o-ZrO2 (Pca2₁, polar) with 1.56% of O sites vacant and uncompensated (clamped to the polar phase's (111) plane at -2% biaxial strain, in its own lowest orientation, Zr32O63 cell) was studied in r2SCAN+rVV10 (remark: not checked against measurements), where its ΔE vs. polar Pca21 film equals -0.3 meV per formula unit.
antipolar orthorhombic (Pbca) HfO2 with Y on 12.5% of the cation sites and compensating vacancies on 3.12% of the O sites (clamped to the polar phase's (001) plane at -2% biaxial strain, in its own lowest orientation, one quasi-random Hf28Y4O62 cell) was studied in r²SCAN (remark: not checked against measurements), where its ΔE vs. polar Pca21 film equals -33.4 meV per formula unit.
antipolar orthorhombic (Pbca) HfO2 doped with 6.25 cat.% Sr, charge-compensated by oxygen vacancies on 3.12% of the O sites (clamped to the polar phase's (111) plane at +2% biaxial strain, in its own lowest orientation, one quasi-random Hf30Sr2O62 cell) was studied in GGA-PBEsol (remark: not checked against measurements; the polar phase is strongly distorted), where its ΔE vs. polar Pca21 film equals -8.6 meV per formula unit.
Within LDA, antipolar orthorhombic (Pbca) HfO2 with Y on 6.25% of the cation sites and Ta on 6.25% of the cation sites (clamped to the polar phase's (001) plane at 0% biaxial strain, in its own lowest orientation, one quasi-random Hf28Y2Ta2O64 cell) (remark: not checked against measurements) is found to have a ΔE vs. polar Pca21 film of -17.2 meV per formula unit.
antipolar orthorhombic (Pbca) HfO2 with Be on 3.12% of the cation sites and compensating vacancies on 1.56% of the O sites (clamped to the polar phase's (001) plane at -2% biaxial strain, in its own lowest orientation, one quasi-random Hf31BeO63 cell) was studied in r²SCAN (remark: not checked against measurements), where its ΔE vs. polar Pca21 film equals -31.5 meV per formula unit.
polar orthorhombic (Pca21) ZrO2 (clamped to the polar phase's (011) plane at 0% biaxial strain, in its own lowest orientation) was studied in HSE06 on r2SCAN+rVV10 geometries (remark: not checked against measurements), where its ΔE vs. polar Pca21 film equals 0.0 meV per formula unit.
Within r2SCAN+rVV10, tetragonal (P42/nmc) HfO2 with Y on 6.25% of the cation sites and compensating vacancies on 1.56% of the O sites (clamped to the polar phase's (111) plane at -1% biaxial strain, in its own lowest orientation, one quasi-random Hf30Y2O63 cell) (remark: this method missed its lab check; the tetragonal cell is distorted, and is tetragonal only on average) is found to have a ΔE vs. polar Pca21 film of 34.6 meV per formula unit.
t-phase Hf0.5Zr0.5O2 (space group P42/nmc) with 6.25 cation% Sn (clamped to the polar phase's (111) plane at +2% biaxial strain, in its own lowest orientation, one quasi-random Hf15Zr15Sn2O64 cell) was studied in r2SCAN+rVV10 (remark: this method missed its lab check; the tetragonal cell is distorted, and is tetragonal only on average), where its ΔE vs. polar Pca21 film equals 26.0 meV per formula unit.
antipolar orthorhombic HfO2 (Pbca) with 3.12% N substitution on the anion sublattice and 1.56% compensating vacancies on the O sublattice (clamped to the polar phase's (111) plane at -2% biaxial strain, in its own lowest orientation, Hf32O61N2 cell) was studied in GGA-PBEsol (remark: not checked against measurements), where its ΔE vs. polar Pca21 film equals -13.9 meV per formula unit.
O-deficient, La-doped monoclinic HfO2 (P21/c), 6.25% of cation sites holding La and 1.56% of O sites empty for charge neutrality (clamped to the polar phase's (001) plane at 0% biaxial strain, in its own lowest orientation, one quasi-random Hf30La2O63 cell) was studied in r²SCAN (remark: not checked against measurements), where its ΔE vs. polar Pca21 film equals -25.3 meV per formula unit.
polar orthorhombic ZrO2 (space group 29) with cation-site Nd at 6.25% and compensating O vacancies on 1.56% of the O sublattice (clamped to the polar phase's (001) plane at +2% biaxial strain, in its own lowest orientation, one quasi-random Zr30Nd2O63 cell) was studied in r2SCAN+rVV10 (remark: not checked against measurements), where its ΔE vs. polar Pca21 film equals -13.7 meV per formula unit.
Within GGA-PBEsol, monoclinic Hf0.5Zr0.5O2 (P21/c) alloyed with Ce at 12.5% of the metal sites (clamped to the polar phase's (001) plane at -2% biaxial strain, in its own lowest orientation, one quasi-random Hf14Zr14Ce4O64 cell) (remark: not checked against measurements; the monoclinic phase is strongly distorted) is found to have a ΔE vs. polar Pca21 film of -15.6 meV per formula unit.